r²SCAN gives a nickel substitutional on cobalt (NiCo) in CoInSb [F-43m] (on 1 of 8 sublattice sites) a substitution energy E_sub of -0.80 eV. PBEsol gives a silicon substitutional on tin (SiSn) in SnFe3 [P63/mmc] (on 1 of 6 sublattice sites) a DOS within ~0.4 eV of EF of 0.807 states/eV per atom, a spin polarization P close to the Fermi level of -29.47 %, a net magnetic moment of the simulation cell (spin only) of 38.54 μ_B and a maximum spin magnetic moment on a single atom of 2.205 μ_B. r²SCAN predicts that neutral antisite titanium on the palladium sublattice (TiPd) in PdTi5 [P4/mmm] (supercell of 24 atoms, under titanium-rich conditions) has an energy of formation of 1.14 eV. r2SCAN+SOC predicts that NbTi5C6 [C2/m] has a DOS within ~0.4 eV of EF of 0.199 states/eV per atom. PBEsol predicts that a neutral sulfur vacancy defect (VS) (site 2 of 3) in a sheet of ZnPS3 (30 atoms per supercell, pure elements as reference) has an energy of formation of 1.30 eV. PBEsol predicts that Zr2La13Ca [Amm2] (pair in the close arrangement) (remark: doubtful) has an E_int of the pair (< 0 for attraction) of 0.024 eV. LDA predicts that SnAl8Sr9Si18 [C2/m] (two widely spaced dopants) has a DOS within ~0.4 eV of EF of 0.234 states/eV per atom. PBEsol gives MnLiTlRbH6 [P3m1] a magnetic moment of 0.20 μ_B/atom. HSE06 gives a neutral calcium vacancy defect (Va_Ca) in VCa2O3 [C2/m] (supercell size: 48 atoms) a computed width of the largest electronic gap close to EF of 1.906 eV, a computed HOMO-LUMO energy gap ΔEHL of 0.562 eV, a net magnetic moment of the simulation cell (spin only) of 0.000 μ_B and a maximum spin magnetic moment on a single atom of 2.370 μ_B. MS-PBEl predicts that the (100) surface plane of AlNi3 [Pmmn] (6.1 Å thick film) (remark: doubtful: it includes the strain energy of another functional's geometry) has a surface formation energy of 2.10 J m-2. HSE06 predicts that the (100) surface plane of Al2GaN3 [I-4m2] (7.8 Å thick film) has an E_vac − E_VBM of 6.19 eV. r²SCAN predicts that the (001) surface plane of MgCaS2 [Cmcm] (8.2 Å thick film) has a CBM depth below vacuum of 1.62 eV. mBEEF predicts that ordered GeSe0.75Te0.25 [P21/m] has a CBM effective mass of 0.28 m0. HSE06 predicts that a (001) film of LaSn (about 13 Å thick, with Eu for the outermost La) has a DOS within ~0.2 eV of EF of 0.524 states/eV per atom, a spin polarization P close to the Fermi level of -39.32 % and a maximum spin magnetic moment on a single atom of 7.041 μ_B. LDA gives neutral antisite gallium on the phosphorus sublattice (GaP) (site 4 of 4) in Al6GaP4As3 [R3m] (supercell size: 42 atoms) (remark: doubtful: the moment doesn't fit the electron count, so bands are partly filled on this k-mesh) a net magnetic moment of the simulation cell (spin only) of 1.749 μ_B and a maximum spin magnetic moment on a single atom of 0.573 μ_B. HSE06 gives a neutral indium vacancy defect (VIn) (next to 3 Ag, 6 In, 1 Ni and 1 Pd) in In9Ag3Ni2Pd [P3m1] (45 atoms per supercell, pure elements as reference) (remark: doubtful: it includes the strain energy of another functional's geometry) an energy of formation of 1.16 eV. r²SCAN predicts that a neutral selenium vacancy defect (VSe) (6-fold site) in a sheet of In3Se4 (supercell size: 28 atoms) (remark: doubtful) has a workfunction of 5.10 eV. PBEsol gives a hafnium substitutional on titanium (HfTi) in TiZr3N [R-3m] (on 1 of 7 sublattice sites) a DOS within ~0.4 eV of EF of 0.903 states/eV per atom. PBEsol gives VHf [Pm-3m] a ν (Hill average) of 0.386, an aggregate compressional wave velocity VP of 3.595 km s⁻¹, a speed of sound (shear waves, polycrystal) of 1.552 km s⁻¹ and a Debye temperature ΘD from the average sound velocity of 201.5 K. HSE06 predicts that Ga6N5P [R3] has a median photon energy hν for optical transitions of 7.989 eV. PBEsol gives Ni4Pd4Rh [I4/mmm] a C13 of 180.5 GPa, a C33 of 275.0 GPa, a C44 of 123.9 GPa, a maximum spin magnetic moment on a single atom of 0.934 μ_B, a ν (Hill average) of 0.324 and an aggregate compressional wave velocity VP of 5.457 km s⁻¹. HSE06 predicts that the (11-20) surface plane of ordered In0.6Al0.4P0.2Sb0.8 [R3m] (6.6 Å thick film) has a computed minimum direct band gap of 0.935 eV. CAM-B3LYP gives Fe substituting for S (site 1 of 3) in ZrS3 [P21/m] (8.33% Fe) a computed width of the largest electronic gap close to EF of 4.010 eV, a computed HOMO-LUMO energy gap ΔEHL of 4.010 eV, a net magnetic moment of the simulation cell (spin only) of 2 μ_B and a maximum spin magnetic moment on a single atom of 2.722 μ_B. In experiments on undoped ZrS3 (ZrSe3 type, P21/m), the optical gap is 2.08 eV (single crystal, indirect exciton gap, E perpendicular to b, optical absorption). PET-OMat-S (machine-learned potential) gives CSn3 [Pmmn] a formation energy per atom of 0.57 eV atom⁻¹.